Within ωB97X-D3(BJ), the gas-phase protolysis PtF6 + HN(CH3)2 → Pt(N(CH3)2)F5 + HF (remark: spin-contaminated; a species has a lower, rearranged form) is found to have a length of the newly formed Pt–N bond in the first product of 1.91 Å, a Mayer bond order (MBO) of the newly formed Pt–N bond in the first product of 0.96 and a Hirshfeld atomic charge of platinum in product 1 of 0.86 e.